[r2SCAN] Hf2TaCo (space group P4/mmm, tetragonal): formation energy = -0.1 eV per atom
[r2SCAN] Sr2MgAg6 (space group P-3m1): formation energy = -0.2 eV per atom
[r2SCAN] AgRhF6 (space group P21/c, monoclinic): formation energy = -1.6 eV per atom
[r2SCAN] caesium metaperiodate (space group Pnma, orthorhombic): formation energy = -0.7 eV per atom
[r²SCAN+rVV10] Ca4Pt3Bi8 (space group P-4m2): formation energy = -0.6 eV per atom
[r2SCAN] PdCuGa (space group P3m1): formation energy = -0.3 eV per atom
[r2SCAN] La2FeC2 (space group C2/m, monoclinic): formation energy = -0.2 eV per atom
[r2SCAN] K2Cu3ZnF12 (space group R-3m, rhombohedral): formation energy = -2.2 eV per atom
[r2SCAN] Au6ZnBi (space group P4/mmm): formation energy = 0.0 eV per atom
[r²SCAN+U] Na4LiNi5O10 (space group C2/m): formation energy = -1.4 eV per atom
[r2SCAN] V6MoCr3 (space group P21/m, monoclinic): formation energy = 0.0 eV per atom
[r2SCAN] HfCoZn (space group P-62m, hexagonal): formation energy = -0.2 eV per atom
[r²SCAN+rVV10] FrK3Te2 (space group Pmc21, orthorhombic): formation energy = -1.2 eV per atom
[r²SCAN+U] perovskite RbVF3: formation energy = -3.1 eV per atom
[r²SCAN+U+rVV10] Rb3Mn2I2Br5 (space group I4/mmm, tetragonal): formation energy = -1.6 eV per atom
[r2SCAN] Rb2BaLaF8 (space group I-4m2): formation energy = -3.5 eV per atom
[r2SCAN] LaMgPtAl (space group Cmc21, orthorhombic): formation energy = -0.9 eV per atom
[r2SCAN] SrGa4S7 (space group Pmn21, orthorhombic): formation energy = -1.1 eV per atom
[r2SCAN] AgPt2Te3 (space group P-3m1, trigonal): formation energy = -0.3 eV per atom
[r2SCAN] ScVRu (space group Cmcm, orthorhombic): formation energy = -0.4 eV per atom
[r2SCAN] CaPd6Zn5 (space group Cmmm, orthorhombic): formation energy = -0.6 eV per atom
[r²SCAN+rVV10] C21H15FO2S (space group P21, monoclinic): formation energy = -0.1 eV per atom
[r²SCAN+rVV10] Na6MgBr6Cl2 (space group Fm-3m, cubic): formation energy = -1.9 eV per atom
[r²SCAN+rVV10] Cs2LaNpS4 (space group P-3m1, trigonal): formation energy = -2.1 eV per atom
[r2SCAN] HfTaGa (space group Fmmm): formation energy = -0.4 eV per atom
[r2SCAN] full-Heusler Co2CrSi: formation energy = -0.3 eV per atom
[r2SCAN] K3BiCd2O6 (space group C2/m): formation energy = -1.4 eV per atom
[r2SCAN] Fe5Co (space group C2/m, monoclinic): formation energy = -0.1 eV per atom
[r2SCAN] ScZr3Nb (space group P-1): formation energy = 0.1 eV per atom
[r2SCAN] CaScNi10 (space group Pmmm, orthorhombic): formation energy = -0.2 eV per atom
[r2SCAN] caesium magnesium phosphate (space group P21/c, monoclinic): formation energy = -2.7 eV per atom
[r²SCAN+rVV10] AgTe2S4 (space group C2/m): formation energy = 0.1 eV per atom